Computed values

Formula & Case & Functional & Remark & Result \\
\hline
BCl₃ on the (0001) face of β-Si₃N₄ with surface densities of 6.0 nm⁻² Cl and 6.0 nm⁻² NH & non-dissociative adsorption, θ = 0.67 nm⁻² & rev-vdW-DF2//r²SCAN+rVV10 & not checked against measurements & adsorption energy, negative when adsorption is favourable -0.25 eV \\
Ni(Me-amd)2 adsorbed on Al/Ni-terminated NiAl(110) precovered with 12.2 Al per nm² & 1.64 nm² cell, Me-amd: N,N'-dimethylacetamidinate & optB88-vdW//rev-vdW-DF2 & the same calculation in rev-vdW-DF2 missed its lab check on clean surfaces; the surface itself rearranges; an adsorbed state may be short-lived & surface binding energy of the adsorbate, E_b (negative if bound) -5.00 eV; change in adsorption energy relative to the clean surface (positive = weaker binding) -1.49 eV \\
octafluorocyclobutane adsorbed on fluorinated anatase TiO2(101), with 5.2 terminal F and 5.2 bridging F per nm² & coverage 0.86 per nm², intact & rev-vdW-DF2//r²SCAN+rVV10 & not checked against measurements & adsorption energy, negative when adsorption is favourable -0.23 eV \\
N₂O on a GaN(0001) slab with OH on three out of four top Ga atoms and H₂O on the others & non-dissociative adsorption, θ = 0.95 nm⁻² & rev-vdW-DF2//r²SCAN+rVV10 & not checked against measurements; the slab has an unscreened polarization field; the surface is metastable, as it has a lower form & adsorption energy, negative when adsorption is favourable -0.22 eV \\
atomic Zn on Zn-precovered Ru(0001) (15.7 Zn/nm²) & surface cell area 1.59 nm² & r²SCAN+rVV10//rev-vdW-DF2 & the same calculation in rev-vdW-DF2 missed its lab check on clean surfaces & surface binding energy of the adsorbate, E_b (negative if bound) -0.95 eV \\
HF adsorbate on the Si termination of HfSi(210) (axis convention b < c < a) & - & r²SCAN+rVV10//rev-vdW-DF2 & the same calculation in rev-vdW-DF2 missed its lab check & surface binding energy of the adsorbate, E_b (negative if bound) -0.75 eV \\
adsorbed NbI₅ on Si-terminated NbSi₂(101̄2) carrying 5.2 pre-adsorbed I per nm² & surface cell area 1.53 nm² & RPBE//rev-vdW-DF2 & the same calculation in rev-vdW-DF2 missed its lab check on clean surfaces; it may split as it lands & surface binding energy of the adsorbate, E_b (negative if bound) 0.14 eV \\
adsorbed H₂ on Si-terminated NiSi₂(111) carrying 13.0 pre-adsorbed Ni per nm² & surface cell area 1.15 nm² & rev-vdW-DF2 & this method missed its lab check on clean surfaces & surface binding energy of the adsorbate, E_b (negative if bound) -0.51 eV \\
Co(CO)₃(NO) on the Co/Si-terminated (100) surface of CoSi at an initial I coverage of 4.3 atoms nm⁻² & surface cell area 1.17 nm² & r²SCAN+rVV10//rev-vdW-DF2 & the same calculation in rev-vdW-DF2 missed its lab check on clean surfaces; the surface itself rearranges; an adsorbed state may be short-lived; the slab's lower magnetic state isn't used & surface binding energy of the adsorbate, E_b (negative if bound) -2.29 eV \\
Al(iPr-amd)(CH3)2 adsorbed on Al/Cu-terminated η2-CuAl(001) (axes b < c < a) & iPr-amd: N,N'-diisopropylacetamidinate & RPBE//rev-vdW-DF2 & the same calculation in rev-vdW-DF2 missed its lab check & surface binding energy of the adsorbate, E_b (negative if bound) 1.12 eV; formation energy relative to Al(s), CH₄(g), NH₃(g) and H₂(g) 9.73 eV \\
Zr(NEtMe)4 adsorbed on fluorinated bixbyite Y2O3(111), with 3.1 bridging F per nm² & coverage 0.52 per nm², intact & r²SCAN+rVV10 & not checked against measurements & adsorption energy, negative when adsorption is favourable -2.44 eV \\
N₂H₄ adsorbate on Mo(321) precovered with acetylacetonate (acac) at an areal density of 1.8 nm⁻² & 1.67 nm² cell, acac: acetylacetonate & optB88-vdW//rev-vdW-DF2 & the same calculation in rev-vdW-DF2 missed its lab check on clean surfaces; the layer has a lower arrangement that the search missed & surface binding energy of the adsorbate, E_b (negative if bound) -1.75 eV \\
CH₃ on Ir(211) at an initial Cp coverage of 1.6 nm⁻² & surface cell area 1.82 nm² & r²SCAN+rVV10//rev-vdW-DF2 & the same calculation in rev-vdW-DF2 missed its lab check on clean surfaces & surface binding energy of the adsorbate, E_b (negative if bound) -2.61 eV \\
OH on the pristine SrO-terminated (001) surface of tetragonal SrTiO₃ & non-dissociative adsorption, θ = 0.83 nm⁻² & rev-vdW-DF2//r²SCAN+rVV10 & not checked against measurements; the real surface's reconstruction is left out & adsorption energy, negative when adsorption is favourable -1.98 eV \\
Al(CH₃)₃ adsorbate on Rh(111) precovered with acetylacetonate (acac) at an areal density of 1.3 nm⁻² & 1.57 nm² cell, acac: acetylacetonate & rev-vdW-DF2 & this method missed its lab check on clean surfaces & surface binding energy of the adsorbate, E_b (negative if bound) -2.16 eV \\
AlH3(N(CH3)3) adsorbed on Al-terminated θ-CuAl2(001) precovered with 1.1 hfac per nm² & 1.83 nm² cell, hfac: hexafluoroacetylacetonate & r²SCAN+rVV10//rev-vdW-DF2 & the same calculation in rev-vdW-DF2 missed its lab check on clean surfaces & surface binding energy of the adsorbate, E_b (negative if bound) -2.19 eV \\
SiH3(NMe2) adsorbed on fluorinated bixbyite In2O3(111), with 10.1 F per nm² & non-dissociative adsorption, θ = 0.56 nm⁻² & r²SCAN+rVV10 & not checked against measurements; one of several forms of this termination & adsorption energy, negative when adsorption is favourable -1.31 eV \\
Si2Cl6 adsorbed on Si-terminated IrSi(011) (axes b < a < c) precovered with 2.5 CH2CHCH2 per nm² & 1.57 nm² cell & RPBE//rev-vdW-DF2 & the same calculation in rev-vdW-DF2 missed its lab check on clean surfaces & surface binding energy of the adsorbate, E_b (negative if bound) 0.39 eV; change in adsorption energy relative to the clean surface (positive = weaker binding) -0.01 eV \\
adsorbed Al(CH₃)₂Cl on Al-terminated Al₃Ti(110) carrying 6.4 pre-adsorbed I per nm² & surface cell area 1.4 nm² & rev-vdW-DF2 & this method missed its lab check on clean surfaces; the surface itself rearranges; the layer rearranges into a lower form than its reference; an adsorbed state may be short-lived & surface binding energy of the adsorbate, E_b (negative if bound) -0.52 eV \\
WCl₅ on hydroxylated β-Ga₂O₃(010) (5.8 terminal and 5.8 bridging OH per nm²) & non-dissociative adsorption, θ = 0.73 nm⁻² & ωB97M-V//r²SCAN+rVV10 & not checked against measurements; a bond of the surface opens & adsorption energy, negative when adsorption is favourable -2.72 eV \\
adsorbed CH₂ on TMS-capped α-cristobalite SiO₂(101), 2.4 O-TMS/nm² and 2.4 OH/nm² & non-dissociative adsorption, θ = 0.61 nm⁻² & ωB97M-V//r²SCAN+rVV10 & not checked against measurements; distant slab atoms move, so it may depend on the cell's size; one of several forms of this termination; at best metastable, as a reacted form is lower in r2SCAN+rVV10 & adsorption energy, negative when adsorption is favourable -0.25 eV \\
Si2Cl6 adsorbed on Si-terminated PtSi(011) (axes b < a < c) precovered with 3.8 CH2CHCH2 per nm² & 1.58 nm² cell & rev-vdW-DF2 & this method missed its lab check on clean surfaces & surface binding energy of the adsorbate, E_b (negative if bound) -0.61 eV; change in adsorption energy relative to the clean surface (positive = weaker binding) -0.10 eV \\
Si(CH₃)₃(OH) on W(110) & - & RPBE//rev-vdW-DF2 & the same calculation in rev-vdW-DF2 missed its lab check & surface binding energy of the adsorbate, E_b (negative if bound) -0.18 eV; formation energy w.r.t. CH₄(g) + SiH₄(g) + H₂O(g) + H₂(g) 0.14 eV \\
SiHCl₃ adsorbed on bare Ti-terminated TiN(111) & non-dissociative adsorption, θ = 1.08 nm⁻² & r²SCAN+rVV10 & this method missed its lab check; the slab's magnetism is unchecked; the slab's magnetism is probably much exaggerated; at best metastable, as a reacted form is lower in r2SCAN+rVV10 & adsorption energy, negative when adsorption is favourable -0.71 eV \\